Task: estimate the r2SCAN on HSE06 geometries result for a vacancy on the Al sublattice in AlN (charge -2, spin 1/2, about Cs symmetry, nucleus: N with 3 Al at 1.87 to 1.88 Å, with the most spin).
Answer: quadrupole coupling eQVzz/h of ¹⁴N 4.92 MHz and net spin on the atom (in its Voronoi cell) 0.753 electrons

Task: estimate the ωB97X-D3(BJ) result for an intermediate in the gas-phase formation of Ga(C₂H₅)₂Cl and Al(C₂H₅)Cl₂ from Ga(C₂H₅)₃ and AlCl₃ via ligand exchange (singlet, with both the old and the new bonds).
Answer: Al-C distance (bond that the reaction forms) 2.04 Å and Al-C Mayer bond order (bond that the reaction forms) 0.76

Task: estimate the HISS result for Mo on Hf's site in monoclinic HfO2 (P21/c) (net spin 1 μB at charge +1 and 2 μB at charge 0).
Answer: mass-weighted displacement ΔQ between the charge states (+1/0) 1.83 amu^½ Å and largest displacement of an atom between the charge states (+1/0) 0.11 Å

Task: estimate the DFT (LDA) result for perovskite BaTiO3 with 1 Sn for Ti in 8 formula units (stress-free, space group R3m, pseudocubic axes a ≤ b ≤ c) (remark: the same calculation in r2SCAN+rVV10 missed its lab check; the cell is polar, so this may be a frozen ferroelectric's response).
Answer: soft-mode frequency along a 147 cm-1, soft-mode frequency along b 147 cm-1, soft-mode frequency along c 147 cm-1, soft-mode share of the ionic permittivity along a 0.22, soft-mode share of the ionic permittivity along b 0.22 and soft-mode share of the ionic permittivity along c 0.22